Simulation summary

| Formula | Symmetry | Case | Theory | Remark | Result |
|---|---|---|---|---|---|
| rhombohedral (R3m) InGaZnO4 in which 6.25% of the In is replaced by Pb ([Pb] = 7.7×10²⁰ cm⁻³) | - | ordered uncharged dopants in a crystal with separate gallium and zinc layers, r2SCAN-optimized lattice of the undoped material, spin-orbit effects ignored | r2SCAN meta-GGA | not checked against measurements; its carriers are neither clearly free nor bound | dopant-induced VB edge shift (host-core reference) 0.004 eV; Bloch spectral weight of the VB edge 99 %; lead character of the valence band edge 0.0 %; spin splitting at the top of the valence band (E_minority − E_majority) 0.004 eV |
| one W adatom on surface-alloyed Cu(100) (top-layer atomic ratio W:Cu = 1:3) | - | - | RPBE | the same calculation in r2SCAN+rVV10 missed its lab check on metal adatoms; the adatom is metastable, as it's lower once it enters or rearranges the surface; the adatom is partly embedded, or the surface buckles under it; the added element's arrangement is assumed | adatom binding energy relative to the free atom (negative = bound) -6.200 eV |
| non-crystalline Ga-Zn oxide of metal composition Ga:Zn = 2:1 | - | Ga atom (bonded to 4 O; 3.57 Å from the defect) at interstitial H (charge -1; as H on metal; nearest metals Ga at 1.6 Å, Ga at 2.0 Å, Ga at 2.5 Å, Ga at 3.1 Å and Zn at 3.4 Å) | LAK on r2SCAN geometries | such values missed their lab check; a learned potential made the glass; usually not the lowest form at this charge | gallium-71 quadrupolar coupling C_Q 22.8 MHz |
| AlN | - | Ga_Al-Ge_Al, charge 0, spin 1/2, about Cs symmetry, nucleus: N with 4 Al at 1.88 to 1.89 Å, 4.8 Å from the atom with the most spin | PBEsol on HSE06 geometries | this charge is never the stable one | CQ(¹⁴N) -0.11 MHz; Voronoi spin population of the atom 0.012 electrons |
| Si diffusion along the Σ19 (116)[1-10] symmetric tilt grain boundary in bcc W | - | - | DFT (PBEsol) | the same calculation in r2SCAN missed its lab check | [1-10] diffusion activation energy, migration plus any defect formation 1.60 eV; [33-1] diffusion activation energy, migration plus any defect formation 4.56 eV |
| clean GaAs(110) | - | C atom (bonded to 3 H and N; C-N 1.45 Å; one of 6 alike) of intact adsorbed Sn(NMe2)4, adsorbed at an areal density of 0.74/nm² | HSE06 ΔSCF on r2SCAN+rVV10 geometries | not checked against measurements; partly dissociated, with a bond stretched by over 18% | ΔEB(C 1s) vs. gas-phase Sn[N(CH3)2]4 (C bonded to 3 H and N) -0.17 eV |
| ZnInGaO4 | R3m | S on O's site, ordered model, (1 Ga + 3 Zn)-coordinated O site, neutral, 1e20 defects/cm³ | r2SCAN + T-matrix and Boltzmann transport | this method missed its lab check; the real, disordered material conducts heat much less well | avg. phonon-defect scattering rate (ΔM only, f = 1.5 THz) 0.029 ns⁻¹ |
| fluorinated monoclinic HfO2(-111), with 18.3 F per nm² | - | surface F atom (bonded to 2 Hf; 0.2 Å below the adsorbate-free surface's top heavy atom) beside intact adsorbed ZrCp(NMe2)3, coverage 0.76 per nm² | r2SCAN+rVV10 | the surface is metastable, as it has a lower form; partly dissociated, with a bond stretched by over 18%; a bond of the surface opens | smallest bond length d(F–Hf) 2.12 Å; max. F-Hf bond distance 2.23 Å |
| ZnSe | - | V_Zn, spin-polarized, total moment 0 μB at charge state 0 and 1 μB at charge state -1, not the lowest-energy structure but a metastable one at charge state -1 | HISS | this method missed its lab check | ε(0/-) − Ev 0.81 eV; Ec − ε(0/-) 2.05 eV |
| Hf0.5Zr0.5O2:Ti (Pca2₁, Ti on 12.5% of cation sites) | - | film orientation (111), biaxial strain 0%, one Hf14Zr14Ti4O64 SQS, switching path: uniform, polar ↔ spacer layer swap | r2SCAN meta-GGA | the same calculation in r2SCAN+rVV10 missed its lab check; another path to the same state is lower; real films switch at far lower fields | homogeneous-switching coercive field from the path's steepest slope, forward 5.9 MV/cm; intrinsic coercive field from the maximum slope of the switching path, backward 7.5 MV/cm |
| EtSH adsorbed on Pt(111), with a quarter layer of O in fcc hollows (2×2) | - | intact molecule, surface coverage 0.94 nm^-2 | vdW-DF2 | - | shortest S_ads–Pt_surf bond distance 2.45 Å |
| gas-phase ligand-exchange reaction ZnCl2 + SiH(CH3)3 → ZnHCl + SiCl(CH3)3 | - | - | ωB97X-D3(BJ) | - | Zn-H distance (new bond, first product) 1.52 Å; Mayer bond order between the newly bonded Zn and H atoms in the first product 0.96; net atomic charge of Zn in the first product by Hirshfeld partitioning 0.45 e; distance between the newly bonded Si and Cl atoms in the second product 2.08 Å; Mayer's bond order for the new silicon-chlorine bond in the second-listed product 1.09; Hirshfeld charge at the Si center of the second product 0.39 e |
| orthorhombic Rh2Si | Pnma, #62 | Co2Si-type phase, cell edges b < a < c, stretched along [010] with zero transverse and shear stresses | r2SCAN meta-GGA | past the first instability in r2SCAN | bond length d of the most stretched Rh–Rh pair at a tensile strain of 12.5% 3.062 Å; bond length d of the most stretched Rh–Rh pair at a tensile strain of 15% 3.139 Å; bond length d of the most stretched Rh–Rh pair at a tensile strain of 17.5% 3.241 Å; bond length d of the most stretched Rh–Rh pair at a tensile strain of 18.2% 3.280 Å; bond length d of the most stretched Rh–Rh pair at a tensile strain of 18.8% 3.324 Å; bond length d of the most stretched Rh–Rh pair at a tensile strain of 19.4% 3.367 Å |
| hexagonal Ru | P63/mmc, #194 | (0001)[2-1-10] shear loading, all other σij = 0 | r2SCAN meta-GGA | - | stiffness of the softest long-wavelength acoustic mode at a shear strain of 7% 149.4 GPa |
| bare Ge(100), with buckled dimers (p(2×2)) | - | N atom (in H3N2; bonded to H and N, and to Ge of the surface) of the adsorbed product of the step N2H4 → NHNH2* + H* (N2H4 dissociates at a bond to H), coverage 0.78 per nm² | HSE06 ΔSCF on r2SCAN+rVV10 geometries | the product may have lower forms | N 1s core ionization energy (relative to the vacuum level of the surface with no adsorbate, calibrated using one experimental peak) 404.11 eV |
| β-ZrF4(100) slab with one ZrF4 unit added | - | reaction Zr(PEt3)2* + 4 F* → ZrF4(PEt3)2(g) at the added Zr atom (originally bonded to 6 F), surface unit cell of 1.54 nm² | ωB97M-V//r2SCAN+rVV10 | not checked against measurements; a state may be metastable; crowded by its periodic images | energy cost of releasing the etch product from the surface into the gas phase 3.01 eV |